Calculated properties

alpha-Al2O3, Be_Al, charge +3, Be relaxed off the site, no free-carrier scattering, 1e20 defects/cm³, averaged over directions / r²SCAN + T-matrix and Boltzmann transport (remark: this method missed its lab check on dopants that give free carriers; the defect's scattering is probably a little low) / lattice thermal conductivity κL at room temperature including only the force-constant perturbation of the defect 28.5 W/m-K
GaMe3 adsorbed on Si(100)-(2×1), with one Cl on each dimer atom, coverage 0.85 per nm², intact / r²SCAN+rVV10 (remark: not checked against measurements; at best metastable, as a reacted form is lower in r2SCAN+rVV10) / binding energy to the surface (negative if bound) -0.37 eV
amorphous indium-gallium oxide (1:2 In:Ga), Ga atom (bonded to 4 O; 3.03 Å from the defect) at an O vacancy (charge +2; the missing O was bonded to 2 In and 1 Ga; nearest metals Ga at 2.1 Å, In at 2.4 Å, In at 2.7 Å, Ga at 3.0 Å and Ga at 3.4 Å) / DFT (r2SCAN) (remark: not checked against measurements; a learned potential made the glass; without the cell's charged background, about 0.2 eV higher per unit of positive charge; with the core hole its sign may differ) / initial-state chemical shift of the Ga 1s binding energy from its mean in the defect-free film 0.20 eV / defect-induced initial-state shift in the Ga 1s binding energy of the same atom 0.06 eV
Gd-doped monoclinic HfO2 (P21/c) with Gd on 6.25% of cation sites and charge-compensating vacancies on 1.56% of O sites, clamped to the polar phase's (001) plane at +2% biaxial strain, in its own lowest orientation, one quasi-random Hf30Gd2O63 cell / DFT (LDA) (remark: not checked against measurements) / shortest edge length of the pseudo-cubic unit cell 5.095 Å / middle pseudocubic lattice parameter 5.107 Å / longest pseudocubic lattice constant 5.303 Å
gas-phase reaction Al(N(CH3)2)2Cl → Al(N(CH3)2)(CH3N)Cl + CH3 / optB88-vdW//PBE0-D3(BJ) (remark: not checked against measurements) / heat of reaction, ΔH, at 298 K 348.3 kJ/mol
T-phase (P42/nmc) ZrO2 (101) film with 3 layers of metal ions and vacuum on both sides, indexed on a 3.6 × 3.6 × 5.2 Å cell, in-plane lattice relaxed, with areas as cut, bare / PBEsol on r²SCAN+rVV10 geometries (remark: not checked against measurements) / energy of the parent bulk crystal relative to the bulk monoclinic (P21/c) phase 78.7 meV per cation
wurtzite-structure AlN with 16.7% of its cation sites occupied by Y, (0001) film at +2% biaxial strain, one quasi-random Al40Y8N48 cell / DFT (LDA) (remark: the same calculation in HSE06 missed its lab check) / computed electronic band gap (counting any defect levels) 3.3 eV
uncovered (111) face of CoSi2 with a terminal silicon–cobalt–silicon trilayer, O atom (bonded to C, and to Si and Co of the surface) of intact adsorbed HCHO, coverage 0.91 per nm² / r²SCAN+rVV10 / oxygen–carbon bond length 1.46 Å / O–Si bond length to the surface 1.74 Å / O–Co bond length to the surface 2.02 Å / Δz above the uppermost heavy atom of the adsorbate-free surface 1.1 Å
otherwise H-covered 4H-SiC(0001) with bilayer steps, reaction SiCl4(g) → SiCl3* + Cl* (dissociative adsorption) at two neighbouring atoms of a step's edge (bare C and bare C), 2.62 nm² cell / transition-state theory on RPBE//r²SCAN+rVV10 (remark: r2SCAN+rVV10 missed its lab check on barriers; a spin crossing wasn't calculated) / log10 of the reaction rate per free site in s⁻¹ from the gas at 1 Torr and 1100 °C -7.2 / log10 of the reaction rate per free site in s⁻¹ from the gas at 1 Torr and 1350 °C -5.8 / log10 of the reaction rate per free site in s⁻¹ from the gas at 1 Torr and 1600 °C -4.8
In-substituted Si3Ge (P-4m2, 12.5% of the Ge sublattice, dopant concentration 1.5×10²¹ cm⁻³), ordered alloy, periodic array of neutral dopants, at the undoped r2SCAN lattice, no spin-orbit coupling / DFT (r2SCAN) (remark: the same calculation in HSE06 missed its lab check) / rigid-band optical effective mass of the undoped host along the c axis at the same hole density 0.374 m_0 / Drude optical mass transverse to c for the rigid valence bands of the undoped host with the same number of holes 0.373 m_0
layered hexagonal GaN doped with 25 cat% Er, held flat, stress-free, one quasi-random Ga36Er12N48 cell / DFT (r2SCAN) (remark: the same calculation in HSE06 missed its lab check; 4f levels left out) / computed electronic band gap (counting any defect levels) 1.5 eV
amorphous Si2N2O with 1.7 NH2, 3.4 OH and 3.4 NH per nm², reaction O-H* + B2H6 → O-BH2* + BH3* + H2 (with further changes of bonds), 1.18 nm² cell, gas at 10 Pa / transition-state theory on rev-vdW-DF2//r²SCAN+rVV10 (remark: this method missed its lab check on sticking probabilities; a lower path may exist; its edge-sharing tetrahedra may be unusually reactive; one patch of a glass that a learned potential made; other bonds change too; the slab has a lower form) / log10 of the net rate per site in s⁻¹ at 150 °C, for this reaction in the absence of competing ones -4.8 / log10 of the net rate per site in s⁻¹ at 250 °C, for this reaction in the absence of competing ones -3.7 / log10 of the net rate per site in s⁻¹ at 350 °C, for this reaction in the absence of competing ones -2.9 / log10 of the net rate per site in s⁻¹ at 450 °C, for this reaction in the absence of competing ones -2.3
the reaction SiIOC(CH3)(CHC(CH3)(O))* → acac* + SiI* on Si-terminated IrSi(011) (axes b < a < c), acac: acetylacetonate / harmonic transition-state theory on rev-vdW-DF2 (remark: this method missed its lab check on barriers; a much lower path may exist) / log10 of the forward rate coefficient in s⁻¹ at 200 °C 1.0 / log10 of the forward rate coefficient in s⁻¹ at 300 °C 3.3 / log10 of the forward rate coefficient in s⁻¹ at 400 °C 5.0
dissociation of MoOI* into MoO* and I* on Si-terminated hexagonal MoSi2(10-11) / harmonic transition-state theory on RPBE//rev-vdW-DF2 / log10 of the forward rate coefficient in s⁻¹ at 200 °C 3.9 / log10 of the forward rate coefficient in s⁻¹ at 300 °C 5.4 / log10 of the forward rate coefficient in s⁻¹ at 400 °C 6.4
Cu2O(100) with 5.6×10¹⁴ cm⁻² bridging OH (copper native oxide model), reaction O-H* + RuO4 → O-RuO3(OH)*, 1.43 nm² cell / r²SCAN+rVV10 (remark: not checked against measurements) / reaction energy before product desorption, relative to the separated reactants -2.07 eV
the gas-phase ion-pair formation e⁻ + GaMe2Ph → GaMePh⁺ + CH3⁻ + e⁻ / ωB97M-V//ωB97X-D3(BJ) (remark: not checked against measurements) / thermochemical reaction threshold ΔE(0 K) 9.04 eV
gaseous Nb(NtBu)(NEt2)2, name: (tert-butylimido)bis(diethylamido)niobium / ωB97X-D3(BJ) / Hirshfeld partial charge on niobium 0.60 e / tert-butylimide ligand charge (Hirshfeld) -0.32 e / least positive Hirshfeld charge on one diethylamido ligand -0.16 e / most positive Hirshfeld charge on one diethylamido ligand -0.12 e / Hirshfeld ρs(Nb) 0.96 / Hirshfeld spin population of the tert-butylimido group 0.00
h-BN, Mo_B / hybrid DFT (HSE06) (remark: less sure for a partly filled d or f shell; the host's gap may be too narrow) / transition level ε(+/2+) measured from the VBM 0.41 eV / transition level ε(+/2+) measured down from the CBM 5.10 eV / transition level ε(0/+) measured from the VBM 2.92 eV / donor ionization energy (0/+) 2.60 eV / acceptor ionization energy (−/0) 3.85 eV / transition level ε(−/0) measured down from the CBM 1.66 eV
gaseous ZrCp, name: (cyclopentadienyl)zirconium / PBE0-D3(BJ)//ωB97X-D3(BJ) (remark: not checked against measurements; a ground state's spin is unsure) / VIE 5.48 eV / adiabatic ionisation energy 5.48 eV / electron affinity at the fixed neutral geometry 0.59 eV / adiabatic electron affinity (AEA) 0.61 eV
pristine amorphous HfO2 surface, etch step *Hf + *OH + HCl(g) → *Hf-Cl + H2O(g) (HCl turning OH into H2O; once the site has reacted with 1 HCl), 1.19 nm² cell / r²SCAN+rVV10 (remark: one patch of a glass that a learned potential made) / ZPE(TS) − ZPE(adsorbed state) -0.04 eV / difference in zero-point vibrational energy between the transition state and the separated reactants 0.00 eV / zero-point energy contribution to the adsorption energy prior to reaction 0.04 eV / ΔZPE of reaction (separated reactants → separated products) 0.04 eV
one B atom on free-standing monolayer h-BN with a divacancy, where it lands / r²SCAN+rVV10 / distance from the centre plane of the sheet 0.33 Å / B Bader charge 1.56 e / magnetic moment in the PAW sphere of B 0.23 μB / minimum guest-to-sheet boron–nitrogen distance r_min 1.44 Å / maximum displacement of the membrane atoms 0.39 Å / net spin moment 1 Bohr magnetons
MoCo2B4 (Immm), r2SCAN structure, axes a < b < c / LAK + Boltzmann transport with a constant mean free path (remark: the same calculation in r2SCAN missed its lab check; a component's sign depends on the scattering that is assumed) / ordinary RH (B ∥ a, B → 0, 295 K) -0.974 ×10⁻¹⁰ m³/C / ordinary low-field Hall coefficient RH for B ∥ b at 295 K (negative for electrons) -2.19 ×10⁻¹⁰ m³/C / low-field ordinary Hall coeff. (295 K, B ∥ c, n-type negative) -0.913 ×10⁻¹⁰ m³/C / ordinary RH at 295 K (low-field limit, directional average, negative if electron-like) -1.36 ×10⁻¹⁰ m³/C
CH3N(CH3)CH2CN(CH3)CH3 adsorbed on Ni(111) / RPBE//rev-vdW-DF2 (remark: the same calculation in rev-vdW-DF2 missed its lab check) / formation energy relative to CH4(g), NH3(g) and H2(g) 8.24 eV
AlH(CH3)Cl* → Al(CH3)Cl* + H* step on the Al-terminated γ-TiAl(110) slab / RPBE//rev-vdW-DF2 / barrier height from the adsorbed reactant to the transition state 0.12 eV / transition-state energy relative to the gas-phase reactant -1.07 eV